crystal  system  theory  remark  result
bare Mo(110) slab  one impact of a neutral 50 eV Ar atom, normal impact, aim point at in-plane distances of 1.56 and 1.68 Å from two outermost-layer Mo atoms, sample at 0 K, depths referenced to the topmost host atom, negative outward  r2SCAN molecular dynamics  one trajectory, not a mean  projectile nearest-neighbour distance after 0.8 fs 4.22 Å; projectile nearest-neighbour distance after 5 fs 3.63 Å; projectile nearest-neighbour distance after 9.2 fs 3.05 Å; projectile nearest-neighbour distance after 13.4 fs 2.52 Å; projectile nearest-neighbour distance after 17.7 fs 2.05 Å; projectile nearest-neighbour distance after 22.4 fs 1.74 Å
fluorinated monoclinic HfO2(-111) at a coverage of 18.3 F nm⁻²  one impact of a neutral 50 eV Xe atom, normal incidence, aim point 0.1 Å from the highest-lying Hf, line–atom distances 0.54 Å (F, 1.8 Å above top) and 0.10 Å (Hf, at top), 0 K slab, depth = distance below the highest host atom, negative when above  r2SCAN molecular dynamics  one trajectory, not a mean  projectile nearest-neighbour distance after 55.2 fs 1.94 Å; projectile nearest-neighbour distance after 63.6 fs 2.12 Å; projectile nearest-neighbour distance after 147.6 fs 2.63 Å; projectile nearest-neighbour distance after 189.5 fs 2.93 Å; projectile nearest-neighbour distance after 229.2 fs 3.26 Å; projectile nearest-neighbour distance after 305.4 fs 3.97 Å
(100)-oriented Si slab with a 2×1 reconstruction and every dimer atom singly terminated by F  one impact of a neutral 25 eV Kr atom, normal incidence, aim point 0.1 Å from the highest-lying Si, line–atom distances 0.59 Å (F, 1.5 Å above top) and 0.10 Å (Si, at top), 0 K slab, depth = distance below the highest host atom, negative when above  r2SCAN molecular dynamics  one trajectory, not a mean  projectile nearest-neighbour distance after 1.3 fs 3.36 Å; projectile nearest-neighbour distance after 9.8 fs 2.72 Å; projectile nearest-neighbour distance after 18.5 fs 2.13 Å; projectile nearest-neighbour distance after 27.9 fs 1.80 Å; projectile nearest-neighbour distance after 40.4 fs 2.37 Å; projectile nearest-neighbour distance after 54.2 fs 2.36 Å
initially bare W(110), after adding 14.2 F per nm²  one impact of a neutral 15 eV Ar atom, incident along the normal, on a line that passes 1.68 Å from F 1.6 Å above the top and 1.37 Å from F 1.3 Å above the top, slab at 0 K, depths below the host's highest atom, negative above it  r2SCAN molecular dynamics  one trajectory, not a mean  projectile nearest-neighbour distance after 1.3 fs 3.26 Å; projectile nearest-neighbour distance after 8.9 fs 2.72 Å; projectile nearest-neighbour distance after 16.6 fs 2.27 Å; projectile nearest-neighbour distance after 26.2 fs 1.90 Å; projectile nearest-neighbour distance after 40.2 fs 2.26 Å; projectile nearest-neighbour distance after 57.2 fs 1.97 Å
TiN(100) surface without adsorbates  one impact of a neutral 25 eV O atom, normal incidence, aim offset 0.1 Å from the highest Ti atom, miss distances 0.10 Å from Ti at 0.2 Å depth and 0.10 Å from N at 2.2 Å depth, slab 0 K, depth below the host's highest atom, negative above  r2SCAN molecular dynamics  the pseudopotentials make the closest collision's repulsion too high; one trajectory, not a mean  projectile nearest-neighbour distance after 23.7 fs 2.75 Å
Si3N4 (amorphous, with F and NH, rearranged)  one impact of a neutral 25 eV Cl atom, normal incidence, b(H) = 1.77 Å and b(N) = 1.30 Å, with H 0.7 Å above the top and N at it, Ts = 0 K, depth counted from the highest atom of the host, positive below  r2SCAN molecular dynamics  one trajectory, not a mean; a learned potential made the glass  projectile nearest-neighbour distance after 46.8 fs 2.30 Å; projectile nearest-neighbour distance after 96.7 fs 2.09 Å; projectile nearest-neighbour distance after 170 fs 2.24 Å; projectile nearest-neighbour distance after 250.4 fs 2.74 Å; projectile nearest-neighbour distance after 331.2 fs 2.69 Å
HCl-treated α-cristobalite SiO2(101), 4.9 single silanols and 2.5 added HCl per nm²  one impact of a neutral 50 eV Ar atom, incident along the normal, on a line that passes 1.64 Å from O 0.3 Å below the top and 1.97 Å from H at the top, slab at 0 K, depths below the host's highest atom, negative above it  r2SCAN molecular dynamics  one trajectory, not a mean  projectile nearest-neighbour distance after 437.8 fs 2.66 Å
MgO(100) surface without adsorbates  one impact of a neutral 15 eV Ar atom, θ = 0°, impact point 0.1 Å from the topmost atom, O, trajectory 0.09 Å from top-level O and 0.10 Å from Mg lying 2.1 Å beneath the top, T = 0 K, depth measured downward from the host's top atom, negative above it  r2SCAN molecular dynamics  one trajectory, not a mean  projectile nearest-neighbour distance after 76.3 fs 2.67 Å; projectile nearest-neighbour distance after 94.1 fs 2.65 Å; projectile nearest-neighbour distance after 109.1 fs 2.87 Å; projectile nearest-neighbour distance after 124.1 fs 3.34 Å; projectile nearest-neighbour distance after 139.1 fs 3.98 Å
clean Si0.5Ge0.5(100) with the p(2×2) buckled-dimer reconstruction  one impact of a neutral 35 eV Ar atom, incident along the surface normal, impact point 0.1 Å from the centre of the widest gap among the topmost atoms, path 0.51 Å from Ge at 2.9 Å below the top and 1.52 Å from Ge at 4.3 Å below the top, substrate at 0 K, depths relative to the highest host atom, positive downward  r2SCAN molecular dynamics  one trajectory, not a mean  projectile nearest-neighbour distance after 33.8 fs 1.51 Å; projectile nearest-neighbour distance after 35.4 fs 1.54 Å; projectile nearest-neighbour distance after 64.6 fs 2.01 Å; projectile nearest-neighbour distance after 102.1 fs 3.05 Å; projectile nearest-neighbour distance after 123.3 fs 3.35 Å; projectile nearest-neighbour distance after 154.6 fs 4.30 Å
F-bearing amorphous Al2O3, rearranged  one impact of a neutral 5 eV H atom, normal incidence, aim point 0.1 Å from the highest-lying Al, line–atom distances 0.84 Å (F, 1.3 Å above top) and 0.10 Å (Al, at top), 0 K slab, depth = distance below the highest host atom, negative when above  r2SCAN molecular dynamics  one trajectory, not a mean; a learned potential made the glass  projectile nearest-neighbour distance after 12.2 fs 1.36 Å; projectile nearest-neighbour distance after 14.7 fs 1.69 Å; projectile nearest-neighbour distance after 19.2 fs 1.59 Å; projectile nearest-neighbour distance after 23.8 fs 1.32 Å; projectile nearest-neighbour distance after 26.1 fs 1.69 Å; projectile nearest-neighbour distance after 30.5 fs 2.76 Å
bare Ru(0001) slab  one impact of a neutral 25 eV H atom, 0° off-normal, 0 K slab, initial line of flight 0.77 Å from Ru in the top layer and 1.30 Å from Ru at z = 2.0 Å, depth z positive into the slab from the outermost host atom  r2SCAN molecular dynamics  one trajectory, not a mean; leaves out the loss to the electrons, which may be larger  projectile nearest-neighbour distance after 13.5 fs 2.67 Å